{"compound": "tetragonal HfO2", "system": "point defect Ta_Hf, 1 out of 8", "method": "PBE", "remark": "doubtful", "substitution energy [eV]": 3.70}
{"compound": "K2SbNbO6", "space_group": "Pmm2", "system": "point defect Ba_K, 1 out of 8", "method": "r2SCAN+D3(BJ)-ATM+SOC", "remark": "doubtful: it includes the strain energy of another functional's geometry", "substitution energy [eV]": -2.48}
{"compound": "ordered AlP0.5Sb0.5", "space_group": "P-4m2", "system": "point defect Zn_Al, 1 out of 16", "method": "PET-OMat-S (machine-learned potential)", "substitution energy [eV]": 0.58}
{"compound": "ordered Ge1.5Si1.5N4", "space_group": "Cc", "system": "point defect Al_Ge (site 1 of 3), 1 out of 6", "method": "PBE", "substitution energy [eV]": -1.23}
{"compound": "ordered Ge0.2Si0.8", "space_group": "Cm", "system": "point defect P_Si (site 6 of 8), 1 out of 24", "method": "MS2", "remark": "doubtful: it includes the strain energy of another functional's geometry", "substitution energy [eV]": 0.40}
{"compound": "copper aluminum tin oxide (CuAlSn2O6)", "space_group": "R3", "system": "point defect Zn_Al, 1 out of 4", "method": "PET-OMAD-S (machine-learned potential)", "substitution energy [eV]": 3.50}
{"compound": "rock-salt CdS", "space_group": "Fm-3m", "system": "In substituting for Cd, 1 in 16", "method": "PBE+D3(BJ)", "remark": "doubtful: it includes the strain energy of another functional's geometry", "substitution energy [eV]": -0.17}
{"compound": "ordered Sn0.5GeSi1.5N4", "space_group": "C2", "system": "point defect Ga_Si (site 2 of 2), 1 out of 6", "method": "PBE+D3", "remark": "doubtful: it includes the strain energy of another functional's geometry", "substitution energy [eV]": 2.90}
{"compound": "ordered Cd0.4Zn0.6S0.6Te0.4", "space_group": "R3m", "system": "point defect Cl_Te (site 2 of 2), 1 out of 8", "method": "r2SCAN", "remark": "doubtful", "substitution energy [eV]": 0.50}
{"compound": "Si4C3Ge", "space_group": "P-43m", "system": "point defect P_C, 1 out of 12", "method": "PET-MAD-S 1.6 (machine-learned potential)", "substitution energy [eV]": -0.30}
{"compound": "tantalum niobium germanide (Ta2NbGe6)", "space_group": "C222", "system": "vanadium dopant on a Ta site, 1 out of 8", "method": "LDA", "remark": "doubtful: it includes the strain energy of another functional's geometry", "substitution energy [eV]": 0.31}
{"compound": "GeSi2", "space_group": "P-3m1", "system": "point defect Co_Si (next to 1 Ge and 3 Si), -1.2% biaxial strain in the (0001) plane (cubic {111}), 1 in 36 substituted", "method": "PBE", "remark": "doubtful", "substitution energy [eV]": 1.03}
{"compound": "CsCl-type RuSi", "space_group": "Pm-3m", "system": "point defect As_Si, 1 out of 16", "method": "SevenNet-0 (machine-learned potential)", "substitution energy [eV]": 1.44}
{"compound": "MnP-type CrP", "system": "point defect Mn_Cr, 1 out of 16", "method": "r2SCAN", "remark": "doubtful: it includes the strain energy of another functional's geometry", "substitution energy [eV]": 0.11}
{"compound": "t-Se", "system": "point defect Sb_Se, 1 out of 27", "method": "PET-OMat-S+D3(BJ) (machine-learned potential)", "substitution energy [eV]": 0.09}
{"compound": "Ag", "space_group": "Fm-3m", "system": "Mn substituting for Ag, 1 in 27", "method": "PBE", "remark": "doubtful: it includes the strain energy of another functional's geometry", "substitution energy [eV]": 0.52}